compound  space group  case  theory  remark  result  lab value
Zr5Sn3  P63/mcm  -  MS2  -  mean atomic volume 22.4 Å³/atom  -
HgCdO2  R-3m, No. 166  point defect Hg_i, in equilibrium with the host's decomposition products  r2SCAN with HSE06 band edges  further charges may be stable  ΔEf(q = +2) with the Fermi energy at the VBM 0.25 eV  -
VS  Cmcm  -  r2SCAN + spin-orbit coupling  -  magnetic anisotropy energy density 0.028 MJ/m³; magnetocrystalline anisotropy (MCA) 0.0055 meV per magnetic atom  -
chalcopyrite BeGeAs2  -  point defect Ge_i  HSE06  -  (0/2+) charge transition level above the VBM 0.66 eV; (0/2+) charge transition level below the CBM 0.64 eV  -
VPd9Sb2  P4/mmm, No. 123  -  r2SCAN + spin-orbit coupling  -  magnetic anisotropy energy density 0.80 MJ/m³; magnetocrystalline anisotropy (MCA) 0.94 meV per magnetic atom  -
SrIrTeO6  P312, No. 149  -  r²SCAN  -  rms displacement of Sr along c at 298 K 0.075 Å; rms vibrational amplitude of strontium in a direction perpendicular to c at 298 K 0.091 Å; rms displacement of Ir along c at 298 K 0.075 Å; rms vibrational amplitude of iridium in a direction perpendicular to c at 298 K 0.059 Å; rms displacement of Te along c at 298 K 0.075 Å; rms vibrational amplitude of tellurium in a direction perpendicular to c at 298 K 0.060 Å  -
MnPd6Pt2  C2/m  -  r²SCAN  -  EFG Vzz (Pt) 0.82 ×10²¹ V/m²; asymmetry parameter η of the Pt EFG tensor 0.15  -
TaPtGe  Pnma, No. 62  -  r²SCAN  -  asymmetry parameter η of the Ta EFG tensor 0.50; EFG Vzz (Pt) -7.33 ×10²¹ V/m²; asymmetry parameter η of the Pt EFG tensor 0.35  -
MnPdAs  P-62m, No. 189  -  r2SCAN + spin-orbit coupling  -  manganese orbital moment m_orb for S ∥ c 0.007 μB; Mn orbital magnetic moment (spin quantization axis along a) 0.008 μB; Pd orbital magnetic moment (spin quantization axis along a) 0.007 μB  -
KMnO2  P21/m, No. 11  -  r²SCAN  -  θCW -354 K  -
FePd6Ag  P4/mmm  -  r2SCAN + spin-orbit coupling  -  iron orbital moment m_orb for S ∥ c 0.069 μB; Fe orbital magnetic moment (spin quantization axis along a) 0.061 μB  -
manganese(III) bromide (MnBr3)  P-1, No. 2  -  r2SCAN+U+rVV10 shifted to the HSE06 gap  -  direct optical absorption coefficient α at λ = 589 nm 36 per μm  -
Y2AuSi2  P4/mbm, No. 127  197Au Mössbauer spectrum  r²SCAN  -  QS(Au) -0.32 mm/s; EFG Vzz (Au) -2.98 ×10²¹ V/m²; asymmetry parameter η of the Au EFG tensor 0.00  -
Na2Ti6O13  C2/m  on the r2SCAN structure  G₀W₀@PBE  -  calculated E_gap 4.71 eV  band gap 3.5 eV (powder)
Cr2CoIr  P4/mmm, No. 123  193Ir Mössbauer spectrum  r²SCAN  -  QS(Ir) 0.78 mm/s; EFG Vzz (Ir) 4.41 ×10²¹ V/m²; asymmetry parameter η of the Ir EFG tensor 0.97  -
Sc3Zr3FeSb2  P-62m, No. 189  -  r2SCAN + spin-orbit coupling  -  iron orbital moment m_orb for S ∥ c 0.058 μB; Fe orbital magnetic moment (spin quantization axis along a) 0.041 μB  -
Y3HgCd3Ga2  P-62m, No. 189  -  r²SCAN  -  EFG Vzz (Hg) -4.42 ×10²¹ V/m²; asymmetry parameter η of the Hg EFG tensor 0.00; size of the Hg NMR quadrupolar coupling CQ 41.4 MHz; highest-frequency Hg NQR line 20.7 MHz  -
La2AgSi2  C2/m, No. 12  -  r²SCAN  -  E_form -0.68 eV per atom  -
Rh2UO6  P42/mnm, No. 136  -  HSE06 + spin-orbit coupling  The electrons are so heavy that they may hop rather than move in bands, which the calculation assumes  σ/τ at zero doping and T = 900 K 0.00011 ×10¹⁸ per Ω m s  -
Bi4GeTe7  P-3m1, No. 164  holes  r2SCAN + spin-orbit coupling  The undoped crystal's own electrons and holes change the coefficient by 10 μV/K or more up to 10¹⁹ per cm³ at 300 K, up to 10²⁰ at 600 K and up to 10²⁰ at 900 K, and the second set's often at heavier doping and lower temperature too. Those values hang on the gap, and on giving electrons and holes the same relaxation time. r2SCAN can close a real gap. HSE06 gives these bands a gap of 0.01 eV  thermoelectric power at 900 K and a carrier density of 1e+18 cm⁻³ 6 uV/K; thermoelectric power at 900 K and a carrier density of 1e+19 cm⁻³ 24 uV/K  -
HfFe3B2  P6/mmm, No. 191  -  r2SCAN + spin-orbit coupling  -  magnetic anisotropy energy density 1.53 MJ/m³; magnetocrystalline anisotropy (MCA) 0.20 meV per magnetic atom; anisotropy field 4.8 T; magnetic hardness parameter κ 1.74; theoretical maximum energy product 126 kJ/m³  -
Sr4As2O(001)/trigonal GeO2(10-11) stack  -  -  r2SCAN+rVV10  -  separation work 1.32 J m⁻²; interfacial dipole shift -1.40 eV  -
SrMg5Sb4  P-3m1, No. 164  -  r2SCAN + spin-orbit coupling  The undoped crystal's own electrons and holes change the coefficient by 10 μV/K or more up to 10¹⁸ per cm³ at 600 K and up to 10¹⁹ at 900 K, and the second set's often at heavier doping and lower temperature too. Those values hang on the gap, and on giving electrons and holes the same relaxation time. r2SCAN usually makes a gap too narrow. HSE06 gives these bands a gap of 0.71 eV  Seebeck coefficient along a at zero doping and T = 300 K -734 uV/K; c-axis Seebeck coefficient αc (undoped, T = 300 K) 897 uV/K  -
Li2BaCoO4  I-42m, No. 121  -  r2SCAN + spin-orbit coupling  -  cobalt orbital moment m_orb for S ∥ c 0.038 μB; oxygen orbital moment m_orb for S ∥ c 0.002 μB; Co orbital magnetic moment (spin quantization axis along a) 0.038 μB; O orbital magnetic moment (spin quantization axis along a) 0.003 μB  -